Q: What does GGA-PBEsol give for a single Os atom adsorbed on monolayer 1T-PtSe2 (remark: the same calculation in r2SCAN+rVV10 missed its lab check on metal adatoms; the adatom is metastable, as it's lower once it enters or rearranges the surface; functionals disagree on its spin)?
A: The ΔE_ads from the free atom (negative = exothermic) is -4.305 eV.

Task: estimate the ωB97M-V//ωB97X-D3(BJ) result for the gas-phase dissociation LaCl2(OSiMe3)⁺ → LaCl2⁺ + OSiMe3 (remark: not checked against measurements).
Answer: dissociation energy at 0 K 2.70 eV

Task: estimate the r²SCAN+rVV10//rev-vdW-DF2 result for the dissociation of adsorbed CH3CH(CH3)OH into adsorbed CH3C(CH3)OH and H on CH3-precovered Ru(0001) (5.9 CH3 per nm²) (slab cell with a surface area of 1.02 nm²) (remark: the same calculation in rev-vdW-DF2 missed its lab check on clean surfaces' barriers).
Answer: forward activation barrier from the adsorbed reactant 1.32 eV, TS energy vs. gas-phase reactant 0.62 eV and change in apparent activation energy relative to the clean surface, both measured from the gas phase 0.94 eV

Task: estimate the r²SCAN result for a Zn atom (bonded to 3 O; 3.16 Å from the defect) at an O vacancy with one H 3.5 Å away (charge -1; as H on metal; the missing O was bonded to 3 In and 1 Zn; the metals nearest to the vacant site are Zn at 1.5 Å, Zn at 1.7 Å, Zn at 1.8 Å, Zn at 2.4 Å and Zn at 3.2 Å) in InGaZnO4 (amorphous) (remark: not checked against measurements; a learned potential made the glass; metals trap two of the electrons, and in HSE06 such forms are almost never as stable as charge +1; includes a lasting rearrangement of the glass; without the cell's charged background, about 0.2 eV higher per unit of positive charge; with the core hole its sign may differ).
Answer: Zn 1s binding energy shift without final-state effects, relative to the Zn average in the defect-free film 0.98 eV and initial-state chemical shift of the Zn 1s XPS binding energy from the same atom's defect-free value 0.08 eV

Q: What does DD-RSH-CAM give for a Pd substitutional on La (PdLa) in cubic La2O3 in Ia-3, #206 (site 8a, first coordination shell 6 × O, average site–O distance 2.45 Å) (remark: this charge state isn't settled)?
A: The shortest Pd–O bond length, q = +4 is 1.95 Å and the off-center distance of the Pd dopant, charge state +4 is 0.40 Å.

Q: What does rev-vdW-DF2 on r²SCAN+rVV10 geometries give for the reaction Ge-Se + H2 → Ge-H + H-Se of one molecule with one Ge-Se bond in amorphous phase of GeSe (at a typical bond of length 2.38 Å, where the Ge under attack has 2 Se and 2 Ge neighbors and the departing Se has 2 Ge, at 105° to the bond) (remark: barely checked against measurements; a learned potential made the glass; other bonds change too; probably about 0.2 eV too low, to judge by coupled cluster on molecules)?
A: The transition-state energy relative to the gas-phase molecule and pristine glass is 1.62 eV and the activation energy relative to the molecule's lowest-energy state next to the bond is 1.04 eV.

Q: What does PBEsol on HSE06 geometries give for the complex formed by a N-on-B antisite defect and a Be substitutional on B (NB–BeB) in h-BN in P6_3/mmc, #194 (at the measured lattice, charge 0, spin 1/2, about Cs symmetry, nucleus: B with 3 N at 1.43 to 1.46 Å, 2.48 Å from the atom with the most spin)?
A: The a_iso(¹¹B) is -2.62 MHz, the b(¹¹B) (A∥ = a + 2b) is -1.86 MHz, the ¹¹B quadrupolar coupling constant CQ is 3.05 MHz and the Voronoi spin population of the atom is 0.040 electrons.

Q: What does r²SCAN ΔSCF on r²SCAN+rVV10 geometries give for an O atom (bonded to C; O-C 1.14 Å) of intact adsorbed Ni(CO)4 on bare Cu(111) (coverage 1.14 per nm²) (remark: not checked against measurements; a charge-transfer final state, so the main line may lie higher)?
A: The O 1s binding energy shift relative to O bonded to C in gas-phase Ni(CO)4 (work function of the adsorbate-free surface added) is -1.93 eV and the O 1s BE shift due to final-state effects, referenced to O bound to C in Ni(CO)4 vapor (WF of the adsorbate-free surface added to the BE) is -2.50 eV.

Task: estimate the RPBE result for Th diffusion along the Ir(111)/Si-terminated 3C-SiC(111) coincidence interface (periodic interface cell with 4:3 surface cells, 30° between the lattices, SiC strain 1.9% × 1.9%) (remark: the same calculation in r2SCAN missed its lab check; an idealized interface).
Answer: energy of substitutional Th above the most favourable Th configuration there 0.00 eV and excess energy of the Th_Ir–V_Ir defect complex over the most favorable Th state there 0.36 eV

Task: estimate the HSE06 on r²SCAN geometries result for an In atom (bonded to 5 O; 3.00 Å from the defect) at an O vacancy holding two H (charge +2; as one H on metal and a hydroxyl; the missing O was bonded to 3 In and 1 Ga; nearest metals Ga at 1.8 Å, In at 2.2 Å, In at 2.5 Å, In at 2.8 Å and In at 3.6 Å) in amorphous indium gallium zinc oxide with an atomic ratio of In:Ga:Zn = 10:1:1 (remark: such values missed their lab check, which had only other elements; a learned potential made the glass; includes a lasting rearrangement of the glass).
Answer: ¹¹⁵In C_Q -256 MHz

Task: estimate the r²SCAN on HSE06 geometries result for the complex formed by a Cl substitutional on O and an Al substitutional on Zr (ClO–AlZr) in m-ZrO2 (charge -1, spin 1/2, on the O site with 3 Zr at a mean 2.09 Å, about C1 symmetry, nucleus: Zr with 7 O at 2.05 to 2.31 Å, 5.65 Å from the atom with the most spin) (remark: hardly checked against measurements for such a metal; the orbital term is left out, and may be large; the isotropic part lacks core polarization; in a test radical the isotropic part was over 25% off the all-electron value).
Answer: ⁹¹Zr anisotropic hyperfine coupling constant b (A∥ = a + 2b) 0.45 MHz

Q: What does HSE give for polar orthorhombic (Pca21) HfO2 with La on 3.12% of the cation sites and H on 1.56% of the anion sites (stress-free, one quasi-random Hf31LaO63H cell) (remark: not checked against measurements)?
A: The VRH bulk modulus is 213 GPa and the Hill average of the shear modulus, μH is 114 GPa.

Q: What does r²SCAN on HSE06 geometries give for the complex formed by a F substitutional on O and an Al substitutional on Hf (FO–AlHf) in HfZrO4 in Pc, #7 (polar orthorhombic phase, Hf and Zr in alternate (001) planes, charge +1, spin 1/2, on the O site with 2 Hf and 1 Zr at a mean 2.11 Å, about C1 symmetry, nucleus: O with 1 Al at 1.88 Å and 2 Zr at 2.05 to 2.22 Å, 2.65 Å from the atom with the most spin) (remark: a lower, rearranged state exists; the sign means little, as η is near 1)?
A: The electric quadrupole interaction constant eQV_zz/h of O-17 is 1.99 MHz.

Task: estimate the r²SCAN on HSE06 geometries result for the complex formed by substitutional Se and substitutional Pt (SeSi–PtSi) in Si-I (charge +1, spin 1/2, about C1 symmetry, nucleus: Pt with 3 Si at 2.32 to 2.34 Å and 1 Se at 2.52 Å, part of the defect and with the most spin) (remark: transition-metal guests' couplings missed their lab check; sensitive to the k-mesh; much of the isotropic part may be the PAW potential's error; rough, as it's sensitive to the k-mesh; the orbital term is left out, and may be large; in a test radical the isotropic part was over 25% off the all-electron value).
Answer: isotropic hfcc for ¹⁹⁵Pt -396 MHz

Task: estimate the B3LYP-D4/C-PCM result for the seventh transition state in the aqueous oxidation of the Cd-Te bond of Cd(OH)(H2O)2-TeH (a cluster model of CdTe) by H2O2 (3 further explicit waters, etchant at 1 mol/L, multistep oxidation; at this point: Cd-O forms and Cd-Te breaks).
Answer: Cd–Te distance to the leaving group 2.878 Å, modulus of the imaginary frequency ωi 70 cm^-1, interatomic distance r(Cd-O) for the developing bond 2.569 Å and attack angle relative to the bond to the leaving group 49 °

Task: estimate the DD-r²SCAN result for the complex formed by a H interstitial defect and a Hf substitutional on Al (H_{i}–Hf_{Al}) in w-AlN (most stable configuration of each charge state) (remark: the pair may not be bound; not checked against measurements).
Answer: relaxation volume in charge state +2 with the Fermi level at the valence band maximum 10.1 Å^3, Ω_rel for q = +2 with EF at the conduction-band minimum 24.1 Å^3, dΔE_f/dε for (001) in-plane biaxial strain (positive in tension), q = +2, εF = 0 at the VBM -62 meV/%, strain derivative of the defect formation energy for uniaxial stress along [100] (tensile strain positive), charge state +2, EF at the VBM, minimum over defect orientations -26 meV/% and formation energy change per unit tensile strain under [100] uniaxial stress, highest value over orientations, q = +2, EF at the valence band maximum -20 meV/%

Task: estimate the r²SCAN+rVV10//rev-vdW-DF2 result for the reaction TiCpCl3* → TiCpCl2* + Cl* on Al-terminated Al3Ti(110) precovered with 5.0 C2H5 per nm² (slab cell with a surface area of 1.4 nm²) (remark: the same calculation in rev-vdW-DF2 missed its lab check on clean surfaces' barriers; the program warned about an electronic state; the layer rearranges into a higher form than its reference, and a lower one may exist).
Answer: forward activation barrier from the adsorbed reactant 0.51 eV and TS energy vs. gas-phase reactant 0.01 eV

Q: What does r²SCAN give for substitutional O (OC) in cubic diamond (C) (charge -2, Cs but nearly C2v symmetry, atom: the defect's O, with 2 C as neighbours)?
A: The highest single-atom vibrational wavenumber with all other atoms frozen is 959 cm^-1, the ν̃_E (intermediate-stiffness axis, all other atoms fixed) is 709 cm^-1 and the lowest vibrational wavenumber from the single-atom partial Hessian (all other atoms frozen) is 427 cm^-1.

Q: What does RPBE on r²SCAN geometries give for a Zn substitutional on Ru (ZnRu) in RuSi in Pm-3m, #221 (chemical potentials bounded by the elemental phases or spontaneous vacancy formation, competing compounds not considered) (remark: not checked against measurements)?
A: The Zn impurity formation energy in the Ru-rich limit, referenced to bulk Zn is 2.45 eV and the Zn impurity formation energy in the Si-rich limit, referenced to bulk Zn is 1.98 eV.

Q: What does r²SCAN give for a Si vacancy near the interface of HfSiO4 on Si(001) (3.1 Å into the Si from interface 1, the upper (001) face of Si against HfSiO4, at a site bonded to 4 Si, Fermi level at the VBM of Si, against Si) (remark: one site in one model; includes a wider rearrangement of the stack; the defect moves or rebonds away from this site; not checked against measurements)?
A: The E_form(q = 0) is 2.36 eV and the E_form(q = -1) is 3.39 eV.

Task: estimate the r²SCAN+rVV10 result for the etch step *OH + *OH → *O + H2O(g) (H2O forming from OH and a neighbouring OH; once the site has reacted with 2 HF) on In2O3(111) (bixbyite, Ia-3, clean surface) (A_cell = 1.78 nm²) (remark: not checked against measurements; a better way to the gas may need less; the initial surface may have a lower form).
Answer: overall activation energy (maximum energy rise from any state to any later state, desorption included) 2.84 eV

Q: What does r²SCAN give for a regular Si-O bond near the interface of SiO2 on 4H-SiC(11-20) (0.2 Å into the 4H-SiC from interface 1, total charge 0, reaction: Si-O + H2O → Si-OH + H-O) (remark: one path at one site in one model; may include a change elsewhere in the stack; not checked against measurements)?
A: The Ea (forward) is 3.48 eV.

Q: What does r²SCAN+rVV10 give for pyridine adsorbed on α-cristobalite SiO2(101) with 4.9 NH2 per nm² (non-dissociative adsorption, θ = 0.61 nm⁻²) (remark: the surface is metastable, as it has a lower form)?
A: The net QTAIM charge of the adsorbate is 0.02 e and the E_vac(after adsorption) − E_vac(before adsorption) is -0.14 eV.

Q: What does r²SCAN+rVV10//rev-vdW-DF2 give for the reaction Ir(CH2CHCH2)3* → Ir(CH2CHCH2)2* + CH2CHCH2* on Ir(111) precovered with 5.6 CO per nm² (1.61 nm² cell) (remark: the same calculation in rev-vdW-DF2 missed its lab check on clean surfaces' barriers; the barrier may be too high, as the path starts above the reactants' lowest state; any barrier to entering the layer is left out; no saddle was found on the path)?
A: The highest energy on the proposed pathway, relative to the vapor-phase reactant is -1.06 eV.